Simulation summary

## a free-standing (0001) film of 8 cation layers cut from α (corundum, R-3c) Al2O3, indexed on a 4.8 × 4.8 × 13.0 Å cell, with 2 H2O taken up on each face per 20 Å² cell
r2SCAN+rVV10 results
remark: not checked against measurements
surface stress component parallel to the 4.75 Å lattice vector (positive = tensile): -3.38 N/m
in-plane surface stress normal to the 4.75 Å lattice vector (positive = tensile): -1.62 N/m
absolute value of the shear surface stress τ_xy with x parallel to the 4.75 Å lattice vector: 0.48 N/m